DFT results

With r²SCAN, we obtain for Ni8Si2As (space group No. 71) a Re(ε) at 633 nm of -8.2 and an imaginary part of the dielectric constant at a wavelength of 633 nm of 16.

Calculations on BaIn3Bi4 (space group C2/m) with r²SCAN+rVV10 yield a Re(ε) at 633 nm of -11 and an imaginary part of the dielectric constant at a wavelength of 633 nm of 26.

Calculations on Gd3Cu4Sn4 (space group No. 71) with r²SCAN yield a Re(ε) at 633 nm of 6.0 and an imaginary part of the dielectric constant at a wavelength of 633 nm of 19.

Calculations on CsCd4Sb3 (space group No. 123) with r²SCAN+rVV10 yield a Re(ε) at 633 nm of 23 and an imaginary part of the dielectric constant at a wavelength of 633 nm of 14.

Calculations on Y4HfPd15 (space group No. 123) with r²SCAN yield a Re(ε) at 633 nm of 22 and an imaginary part of the dielectric constant at a wavelength of 633 nm of 19.

Calculations on Ti5Ta5Si6 (space group Amm2) with r²SCAN yield a Re(ε) at 633 nm of 7.9 and an imaginary part of the dielectric constant at a wavelength of 633 nm of 25.

Calculations on Cr2MnZn (space group P4mm) with r²SCAN yield a Re(ε) at 633 nm of 12 and an imaginary part of the dielectric constant at a wavelength of 633 nm of 16.

Calculations on TiVW14 (space group Cmmm) with r²SCAN yield a Re(ε) at 633 nm of -1.1 and an imaginary part of the dielectric constant at a wavelength of 633 nm of 25.

Calculations on LaAg5Ga2 (space group No. 71) with r²SCAN yield a Re(ε) at 633 nm of -13 and an imaginary part of the dielectric constant at a wavelength of 633 nm of 13.

Calculations on Zr2Pt9Sb (space group No. 123) with r²SCAN yield a Re(ε) at 633 nm of 16 and an imaginary part of the dielectric constant at a wavelength of 633 nm of 31.

Calculations on YCu6In6 (space group No. 71) with r²SCAN yield a Re(ε) at 633 nm of 1.3 and an imaginary part of the dielectric constant at a wavelength of 633 nm of 28.

With r²SCAN, we obtain for Ni2In-type MnCoSi (space group P63/mmc) a Re(ε) at 633 nm of -2.6 and an imaginary part of the dielectric constant at a wavelength of 633 nm of 21.

With r²SCAN, we obtain for Pd7In3 (space group C2/m) a Re(ε) at 633 nm of -11 and an imaginary part of the dielectric constant at a wavelength of 633 nm of 21.

With r²SCAN, we obtain for Sr2PdSi2 (space group C2/m) a Re(ε) at 633 nm of 1.5 and an imaginary part of the dielectric constant at a wavelength of 633 nm of 11.

With r²SCAN, we obtain for Pd6BiSb2 (space group No. 189) a Re(ε) at 633 nm of -3.7 and an imaginary part of the dielectric constant at a wavelength of 633 nm of 17.

With r²SCAN, we obtain for Sr2RhGa7 (space group No. 115) a Re(ε) at 633 nm of -0.10 and an imaginary part of the dielectric constant at a wavelength of 633 nm of 27.

Calculations on ScMn4P2 (space group No. 136) with r²SCAN yield a Re(ε) at 633 nm of 4.5 and an imaginary part of the dielectric constant at a wavelength of 633 nm of 21.

With r²SCAN, we obtain for W2Rh9Cu (space group No. 123) a Re(ε) at 633 nm of -2.1 and an imaginary part of the dielectric constant at a wavelength of 633 nm of 52.

Calculations on SrAg4Bi (space group No. 216) with r²SCAN yield a Re(ε) at 633 nm of -4.5 and an imaginary part of the dielectric constant at a wavelength of 633 nm of 25.

Calculations on Pd8Ge2Bi (space group No. 12) with r²SCAN yield a Re(ε) at 633 nm of -4.9 and an imaginary part of the dielectric constant at a wavelength of 633 nm of 17.

With r²SCAN, we obtain for Ti4MoGa3 (space group No. 139) a Re(ε) at 633 nm of 6.4 and an imaginary part of the dielectric constant at a wavelength of 633 nm of 28.

Calculations on Ba3ScSb2O9 (space group No. 164) with r²SCAN yield a Re(ε) at 633 nm of 3.8 and an imaginary part of the dielectric constant at a wavelength of 633 nm of 1.7.

With r²SCAN, we obtain for Lu4Zn5Ge6 (space group No. 36) a Re(ε) at 633 nm of 17 and an imaginary part of the dielectric constant at a wavelength of 633 nm of 23.

Calculations on AgSnSe (space group P21/c) with r²SCAN+rVV10 yield a Re(ε) at 633 nm of 11 and an imaginary part of the dielectric constant at a wavelength of 633 nm of 13.

Calculations on Sm3Rh2 (space group No. 148) with r²SCAN yield a Re(ε) at 633 nm of 4.1 and an imaginary part of the dielectric constant at a wavelength of 633 nm of 27.

With r²SCAN, we obtain for Nb6MoRh (space group No. 200) a Re(ε) at 633 nm of -9.9 and an imaginary part of the dielectric constant at a wavelength of 633 nm of 37.

With r²SCAN, we obtain for BaLaMg4Pt2 (space group No. 38) a Re(ε) at 633 nm of -4.5 and an imaginary part of the dielectric constant at a wavelength of 633 nm of 19.

With r²SCAN+rVV10, we obtain for elemental bismuth (Bi) (space group No. 229) a Re(ε) at 633 nm of -28 and an imaginary part of the dielectric constant at a wavelength of 633 nm of 20.

With r²SCAN, we obtain for Th2Pd (space group No. 140) a Re(ε) at 633 nm of -17 and an imaginary part of the dielectric constant at a wavelength of 633 nm of 29.

With r²SCAN, we obtain for Y3Mg2Pd4 (space group C2/m) a Re(ε) at 633 nm of -5.3 and an imaginary part of the dielectric constant at a wavelength of 633 nm of 11.

With r²SCAN, we obtain for Y2Pt3Si5 (space group No. 72) a Re(ε) at 633 nm of 4.9 and an imaginary part of the dielectric constant at a wavelength of 633 nm of 17.

With r²SCAN, we obtain for Ca2Au2Sn (space group No. 71) a Re(ε) at 633 nm of -13 and an imaginary part of the dielectric constant at a wavelength of 633 nm of 15.